Calculated properties

According to r2SCAN+rVV10, a C atom (bonded to 3 H and C; one of 6 alike) of intact adsorbed Al(NEt2)3 on α-cristobalite SiO2(101) with 4.9 single silanols per nm² (coverage 0.61 per nm²) (remark: at best metastable, as a reacted form is lower) has an interatomic distance between bonded C and H atoms of 1.09 angstrom, a C–C bond length of 1.53 angstrom and a vertical distance above the highest heavy atom of the adsorbate-free surface of 4.1 angstrom. At the G0W0@ωB97X-D3(BJ)//ωB97X-D3(BJ) level, gaseous SbF2Cl (name: chlorodifluoroantimony) shows a binding energy of occupied level 1, counted from the highest, with levels of like energy grouped of 11.7 eV. At the PBEsol + non-self-consistent spin-orbit coupling on rescaled r2SCAN geometries level, a free-standing 0.97 nm diameter [110] nanowire of Al3Hf (I4/mmm) (D022 structure, 24 atoms per repeat, as Al18Hf6, 300 K, current along the wire) (remark: not checked against measurements) shows a ballistic Landauer conductance of 3.74 G₀, a Sharvin conductance per unit cross section GSh/A of 0.395 ×10¹⁵ S/m², a bulk-normalized ballistic conductance per area of 0.865 and a conductivity relative to bulk at the same constant relaxation time of 0.322. At the r2SCAN+rVV10 level, the reaction SiH(NMe2)3 → SiH(NMe2)2* + NMe2* (dissociative adsorption) on bare amorphous InGaZnO4 (1.16 nm² cell) (remark: includes a rearrangement of the surface; one patch of a glass that a learned potential made) shows a zero-point energy correction to the adsorption energy before reaction of 0.04 eV.